the gas-phase oxidative addition Rh(EtCp) + Si2H6 → Rh(EtCp)(SiH3)2 was studied in PBE0-D3(BJ)//ωB97X-D3(BJ) (remark: the same calculation in ωB97M-V missed its lab check on transition metals' reaction enthalpies; a species has a lower, rearranged form), where its ΔH_rxn at 298 K equals -225.7 kJ mol⁻¹.

Within HSE06, an arsenic dopant on a nitrogen site in β-silicon nitride (space group P6_3/m, no. 176) (in its lowest form at each charge) (remark: not checked against measurements) is found to have a change in defect formation energy at -1.5% volumetric strain under hydrostatic deformation, charge state +2, Fermi level at the VBM of 364 meV, a change in defect formation energy at +1.5% volumetric strain under hydrostatic deformation, charge state +2, Fermi level at the VBM of -362 meV, a formation energy at -2% (001) biaxial strain relative to the unstrained crystal, charge state +2, Fermi level at the valence band maximum of 1316 meV, a formation energy at +2% (001) biaxial strain relative to the unstrained crystal, charge state +2, Fermi level at the valence band maximum of -1380 meV, a strain-induced shift in formation energy for the lowest-energy defect orientation, uniaxial stress along [100], -1% strain, q = +2, E_F = E_VBM of 195 meV and a strain-induced shift in formation energy for the lowest-energy defect orientation, uniaxial stress along [100], +1% strain, q = +2, E_F = E_VBM of -196 meV.

in-plane Mo_S + V_S pair in a suspended 2H-MoS2 monolayer was studied in r2SCAN+rVV10 (remark: not checked against measurements), where its E_b (neutral defects, energy released on pairing) equals 0.52 eV.

Within RPBE//rev-vdW-DF2, the reaction Cu(CH3CH(CH2)CH3)* → Cu(CH3C(CH2)CH3)* + H* on Al-terminated θ-CuAl2(001) (remark: the barrier may be too low, as DFT didn't follow the whole path) is found to have an activation energy from the adsorbed reactant of 0.86 eV.

Within r2SCAN, diffusion of interstitial bromine in cubic molybdenum (space group Im-3m, no. 229) (at the highest saddle for diffusion in three dimensions, Br next to 5 Mo, host Mo displaced off the lattice sites) is found to have a lower vibrational energy ħω of Br perpendicular to the migration path (host atoms fixed) of 32 meV and a higher Br vibrational frequency ħω normal to the jump path in a rigid host lattice of 40 meV.

the rupture of the Si–F bond on acid (H3O⁺) hydrolysis of Si(OH)F2-F in water (3 further explicit waters, etchant at 1 mol/L, associative path) was studied in LC-ωPBE-D3(BJ)/SMD//B3LYP-D4 (remark: this method missed its lab check; probably too high, as the hydronium must stay beside the bond), where its Gibbs free energy of the reactant complex relative to the separated reactants at 25 °C equals 32.0 kJ mol⁻¹, its first transition-state free energy referenced to the reactants at infinite separation (silicon–oxygen bond formation, 25 °C) equals 53.0 kJ mol⁻¹, its G(first intermediate, adduct) − G(separated reactants) at 25 °C equals 47.9 kJ mol⁻¹, its Gibbs energy ΔG of transition state 2 (transfer of hydrogen) relative to the infinitely separated reactants at 25 °C equals 59.9 kJ mol⁻¹, its relative free energy at 25 °C of the adduct formed as the second intermediate, with the sum of the isolated reactants set to zero equals 42.9 kJ mol⁻¹ and its TS3 free energy vs. free reactants (H transfer with Si-F bond rupture, 25 °C) equals 77.0 kJ mol⁻¹.

Within HSE06-D3(BJ)//r2SCAN+rVV10, the reaction [C2H5O]* + Hf(NMe2)4 → NMe2* + [C2H5O]Hf(NMe2)3 (Hf(NMe2)4 = tetrakis(dimethylamido)hafnium) at a full inhibitor layer of ethanol (bound by EtOH + OH* → C2H5O* + H2O; 4.7 per nm²) on amorphous Ta2O5 with 4.7 OH per nm² (1.27 nm² cell) (remark: not checked against measurements; one patch of a glass that a learned potential made; the slab has a lower form) is found to have a ΔE_rxn (separated reactants → separated products) of -0.23 eV.

Within HSE06 ΔSCF on r2SCAN+rVV10 geometries, a Si atom (in C3H9Si; bonded to 3 C, and to N of the surface) of reacted SiMe3Cl (split into C3H9Si (on Al and N) and Cl (on Al)) on AlN(10-10) (clean surface) (coverage 1.08 per nm²) (remark: not checked against measurements; other products may be lower) is found to have a Si 2p3/2 binding energy shift relative to Si bonded to 3 C and one Cl in gas-phase SiMe3Cl of -1.11 eV.

RuSi (space group Pm-3m) was studied in r2SCAN (remark: not checked against measurements), where its bulk Sharvin conductance per unit area in the [011] direction at room temperature equals 0.431 ×10¹⁵ S/m².

Te-doped GaAs (F-43m, 6.25% of As sites substituted, 1.4×10²¹ cm⁻³) (periodic array of neutral dopants, at the undoped r2SCAN lattice, no spin-orbit coupling) was studied in LAK on r2SCAN geometries (remark: not checked against measurements; the sampled k-points may miss some valleys), where its Fermi energy E_F above the conduction-band minimum (CBM) equals 0.652 eV.

Al on Ga's site next to N on O's site in InGaZnO4 (space group P2/m) (with its cations ordered, in its lowest form at each charge) was studied in HSE06 (remark: the pair may not be bound; not checked against measurements), where its relaxation volume ΔV_rel of the 0 charge state equals -1.2 Å3.

An O atom (bonded to 3 Ga at 1.87 to 2.00 Å) in a-InGaZnO (In:Ga:Zn = 1:2:1) (defect-free, quenched sample 3) was studied in HSE06 on r2SCAN geometries (remark: such values missed their lab check; a learned potential made the glass), where its oxygen-17 quadrupolar coupling C_Q equals 5.98 MHz.